Simulation summary

ring-C6 adsorbed on Ni-terminated δ-Ni2Si(100) (axes b < a < c), ring-C6: a ring of bare carbon atoms by RPBE//rev-vdW-DF2 (remark: the same calculation in rev-vdW-DF2 missed its lab check) → formation energy (against CH4(g) and H2(g)) 14.67 eV
gas-phase dissociative electron attachment e⁻ + SiF3(SMe) → SiF2(SMe)⁻ + F by CCSD(T)//ωB97X-D3(BJ) (remark: not checked against measurements) → thermochemical threshold energy at 0 K 4.69 eV
amorphous Ga-Zn oxide (Ga:Zn = 1:1), Zn atom (neighbours O at 1.93, 1.94, 1.96 and 2.28 Å; nearest metal Zn at 2.84 Å; 2.06 Å from the defect) at an O vacancy (charge +1; the missing O was bonded to 1 Ga and 3 Zn; nearest metals Zn at 1.9 Å, Zn at 2.0 Å, Zn at 2.1 Å, Ga at 2.1 Å and Ga at 3.2 Å) by HSE06 on r2SCAN geometries (remark: a learned potential made the glass; this form is never the stable one in HSE06) → net s spin on the atom (in its PAW sphere) 0.016 electrons, net p spin on the atom (in its PAW sphere) 0.017 electrons, net d spin on the atom (in its PAW sphere) 0.006 electrons
gaseous Ti(C5Me5)(OMe)3, name: trimethoxo(pentamethylcyclopentadienyl)titanium by ωB97M-V//ωB97X-D3(BJ) → change in the cation's energy on relaxing from the neutral's geometry -0.62 eV
gas-phase reaction Rh(iPr-amd)3 + NH3 → Rh(NH2)(iPr-amd)2 + HiPr-amd, iPr-amd: N,N'-diisopropylacetamidinato by ωB97M(2)//PBE0-D3(BJ) (remark: not checked against measurements; the saddle lies below the separated products; the barrier from the reactants' complex may be much higher) → activation enthalpy at 298 K (one step, from separated reactants) 11.7 kJ/mol
Ni-site Al at the (011) twin boundary in NiSi (MnP structure type), substituting on the most compressed Ni site, one solute atom per 0.66 nm² by r2SCAN (remark: not checked against measurements) → segregation energy from a substitutional site in bulk NiSi (negative if bound) -0.02 eV
NiAl(110) (CsCl structure type) with a single F atom adsorbed per surface supercell, 93 Å² surface cell by PBEsol + Boltzmann transport (remark: the same calculation in r2SCAN missed its lab check on pure metals) → diffuseness 1 - p of electron scattering (share of drift momentum lost, 0 if specular) 0.247, added resistivity times thickness per surface of a thick film (averaged over current directions) 3.40 μΩ cm nm, added resistivity times thickness per surface of a thick film (current along [001]) 2.85 μΩ cm nm, added resistivity times thickness per surface of a thick film (current along [1-10]) 3.94 μΩ cm nm, diffuse-scattering cross-section per defect 5.1 Å², rise in resistivity times thickness over the clean surface's, scaled to one defect per nm² 0.70 μΩ cm nm
boron-doped AlN, hexagonal BN-like polymorph with planarity enforced, 8.33% cation-site doping, clamped to the wurtzite phase's (0001) plane at -1% biaxial strain, one quasi-random Al44B4N48 cell by r2SCAN+rVV10 → volume per cation site 18.52 Å³, c/a ratio 1.536, mean in-plane stress (positive if tensile) -33.0 GPa
gas-phase dissociation Ru(cod)(CO)2 → Ru(cod)(CO) + CO, cod: 1,5-cyclooctadiene by ωB97M-V//ωB97X-D3(BJ) (remark: not checked against measurements) → bond dissociation energy at 0 K 1.69 eV
Pd/Si-terminated Fe2P-type Pd2Si(0001) with one adsorbed O atom per cell, cut with its top layer 1.75 Å above the next (Pd/Si) layer, termination variant 1, 145 Å² surface cell by LAK + Boltzmann transport (remark: the same calculation in r2SCAN missed its lab check on pure metals) → diffuseness 1 - p of electron scattering (share of drift momentum lost, 0 if specular) 0.318, added resistivity times thickness per surface of a thick film 15.28 μΩ cm nm, diffuse-scattering cross-section per defect 37.6 Å², rise in resistivity times thickness over the clean surface's, scaled to one defect per nm² 18.10 μΩ cm nm
amorphous In-Ga-Zn oxide (In:Ga:Zn = 1:1:2), O atom (neighbours Ga at 1.91 Å (which has 4 O), Zn at 2.00 Å (4 O), Zn at 2.03 Å (4 O), In at 2.27 Å (4 O); 2.77 Å from the defect) at an O vacancy (charge +1; the missing O was bonded to 1 In and 2 Zn; nearest metals Zn at 2.0 Å, Zn at 2.3 Å, In at 2.3 Å, Ga at 3.3 Å and Ga at 3.5 Å) by LAK on r2SCAN geometries (remark: a learned potential made the glass; it may ionize in a larger cell; this form is never the stable one in HSE06) → net s spin on the atom (in its PAW sphere) 0.011 electrons, net p spin on the atom (in its PAW sphere) 0.035 electrons
bare amorphous InGaZnO4, Sn atom (bonded to 4 N, and to 2 O of the surface) of intact adsorbed Sn(NMe2)4, coverage 0.86 per nm² by HSE06 ΔSCF on r2SCAN+rVV10 geometries (remark: not checked against measurements; one small patch, and a learned potential made the glass) → core-level Sn 3d5/2 binding-energy shift (relative to Sn bonded to 4 N in gaseous Sn(NMe2)4) 1.09 eV